{"formula": "SnF2", "sg": "Pbcn", "xc": "DFT (r2SCAN)", "G [GPa]": 9, "modulus of elasticity in tension [GPa]": 24, "measured": "SnF2 (monoclinic, C2/c): shear modulus 12.06 GPa (single crystal, 293 K, Hill average of single-crystal constants, ultrasonic pulse)"}